Computed values

TiNbRu2 [Fm-3m] | rev-vdW-DF2 | D(E) averaged from about 0.4 eV below to about 0.4 eV above E$_F$ 0.868 states/eV per atom
TiNiCuZn [P4mm], substitutional Fe on the Ni site (Fe$_{Ni}$), Fe doping level: 25% | LDA | D(E) averaged from about 0.4 eV below to about 0.4 eV above E$_F$ 0.748 states/eV per atom
YAl2Ge2 [P-3m1], As substituting for Ge, 1 in 12 | LDA | D(E) averaged from about 0.4 eV below to about 0.4 eV above E$_F$ 0.312 states/eV per atom
MoN [P63/mmc], C substituting for N, 1 in 16 | WC | D(E) averaged from about 0.4 eV below to about 0.4 eV above E$_F$ 0.406 states/eV per atom
hcp magnesium [P6$_3$/mmc] | PBE (remark: doubtful) | D(E) averaged from about 0.4 eV below to about 0.4 eV above E$_F$ 0.373 states/eV per atom
ordered NbAs$_{0.5}$P$_{0.5}$ [Imm2], substitutional Ge on the As site (Ge$_{As}$), Ge doping level: 11.1% | PBEsol | D(E) averaged from about 0.4 eV below to about 0.4 eV above E$_F$ 0.307 states/eV per atom
NiAs-type titanium arsenide [P6$_3$/mmc], (11-20) slab, 3.6 Å thick film | PBE | D(E) averaged from about 0.4 eV below to about 0.4 eV above E$_F$ 0.697 states/eV per atom
CdSn$_5$O$_6$ [Pmm2], substitutional N on the O site (N$_{O}$) (site 2 of 4), N doping level: 16.7% | RPBE+D3 (remark: doubtful: the average over energy may be far from the value at the Fermi level itself, and can even change the other way) | D(E) averaged from about 0.4 eV below to about 0.4 eV above E$_F$ 0.155 states/eV per atom
TiCuSb [P6$_3$/mmc] | PBE | D(E) averaged from about 0.4 eV below to about 0.4 eV above E$_F$ 0.972 states/eV per atom
alpha-zirconium, substitutional Nb impurity (Nb$_{Zr}$), 1-in-36 replacement | PBEsol | D(E) averaged from about 0.4 eV below to about 0.4 eV above E$_F$ 1.201 states/eV per atom
ordered W$_{0.5}$Mo$_{0.5}$Te$_2$, substitutional Ta on the Mo site (Ta$_{Mo}$) in a sheet, 1-in-6 replacement | r2SCAN | D(E) averaged from about 0.4 eV below to about 0.4 eV above E$_F$ 0.218 states/eV per atom
TlInBi2 [Pmma] | PBE | D(E) averaged from about 0.4 eV below to about 0.4 eV above E$_F$ 0.470 states/eV per atom
MgAg$_2$ [Fd-3m] | LDA | D(E) averaged from about 0.4 eV below to about 0.4 eV above E$_F$ 0.393 states/eV per atom
HfReS$_2$Se$_2$ [P-6m2], neutral S-on-Se antisite (S$_{Se}$), periodic cell with 24 atoms | LDA | D(E) averaged from about 0.4 eV below to about 0.4 eV above E$_F$ 0.432 states/eV per atom
NbMoAlC [P-6m2] | revPBE | D(E) averaged from about 0.4 eV below to about 0.4 eV above E$_F$ 0.473 states/eV per atom
Hf$_2$Ti$_3$CN$_4$ [R-3m], substitutional B on the N site (B$_{N}$) (next to 3 Hf and 3 Ti), B doping level: 25% | LDA | D(E) averaged from about 0.4 eV below to about 0.4 eV above E$_F$ 0.365 states/eV per atom